First-principles data

hexagonal diamond (carbon)
functional: LDA (VWN)
electron effective mass: 0.38 m_e
experimental value: C (diamond, Fd-3m): electron mass 0.386 m_e (single crystal, conductivity, time-resolved cyclotron resonance)

Li2TiWO6 (R3)
functional: PBE
remark: doubtful
electron effective mass: 1.43 m_e

Cs2ClBr (P4/mmm), -3% biaxial strain in the (001) plane
functional: PBEsol
strain along the (001) plane normal: 1.736 %

RbCs2F3 (I4/mmm), biaxially strained by +1.2% in the (110) plane
functional: PBE
energy relative to the unstrained structure: 0.993 meV atom⁻¹
mean in-plane stress σ∥ (positive = tensile): 0.474 GPa

Al2ThC (R-3m)
functional: PBEsol
remark: doubtful: it relaxed to a cell whose proportions differ from the given one's by over 8%
computed energy gap: 0.00 eV

ordered In0.375Ga0.625Te0.125Se0.875 (Cm)
functional: PBE+D3(BJ)
cell length a: 33.42 Å
length of lattice vector b: 3.900 Å
unit-cell parameter c: 6.763 Å
theoretical density: 5.282 g/cm3
mean nearest-neighbour distance: 2.519 Å
β (conventional cell): 101.6 °

ordered Ge0.5Si0.5O2 (Fmmm), pressurized to 6 GPa
functional: SevenNet-l3i5+D3(BJ) (machine-learned potential)
cell volume per atom: 18.5 Å³ per atom

ZrSi4C3Ge2 (R3m), pressurized to 3 GPa
functional: PBEsol
cell volume per atom: 13.7 Å³ per atom

ordered In0.5Ga0.5P0.5Sb0.5 (Pmm2), under biaxial strain of +2% in the (001) plane, other dimensions fixed
functional: B3PW91
remark: doubtful: the run may have ended in a false, metastable or unconverged electronic or spin state
computed minimum direct band gap: 0.405 eV

2H-tungsten telluride
functional: optB88-vdW
remark: doubtful
mh* (harmonic average over directions): 1.141 m_e

HfZn2SiO6 (R3)
functional: PBEsol
cell volume per atom: 10.1 Å³ per atom

B2 ScAg
functional: PET-OMat-S (machine-learned potential)
G_Hill: 23.00 GPa
modulus of elasticity (Hill average): 62.74 GPa
c11: 89.69 GPa
c12: 70.57 GPa
c44: 40.80 GPa
Poisson's ratio from the Hill-averaged bulk and shear moduli: 0.364